1. hexagonal La2Pd2SiAs (11-20) surface (P-6m2), 10.7 Å film: r2SCAN+SOC density of states within about 0.2 eV of the Fermi energy 0.611 states/eV per atom
2. ZnInF6 (R-3), (11-20) surface, 10.5 Å film: HSE density of states within about 0.2 eV of the Fermi energy 0.488 states/eV per atom
3. tetragonal NbAu2 (001) surface (I4/mmm), 6.0 Å film: rVV10+SOC (remark: doubtful) density of states within about 0.2 eV of the Fermi energy 1.176 states/eV per atom
4. monoclinic In2Sn (001) surface (C2/m), 13.0 Å film: DFT-LDA (remark: doubtful) density of states within about 0.2 eV of the Fermi energy 0.465 states/eV per atom
5. LaPdBi2, (101) film, about 8 Å thick (on the ordered crystal's own axes), with Sb for the outermost Bi: HSE density of states within about 0.2 eV of the Fermi energy 0.474 states/eV per atom
6. rhombohedral LuHCl (R-3m), freestanding sheet, 2 layers: r2SCAN+rVV10+SOC density of states within about 0.2 eV of the Fermi energy 0.133 states/eV per atom
7. monoclinic V5Ru2 (100) surface (C2/m), 9.3 Å film: rVV10 density of states within about 0.2 eV of the Fermi energy 1.112 states/eV per atom
8. SrTl3, (111) film, about 8 Å thick, with La for the outermost Sr: r²SCAN (remark: doubtful: the k-mesh, or the interpolation on it, may be too coarse) density of states within about 0.2 eV of the Fermi energy 0.653 states/eV per atom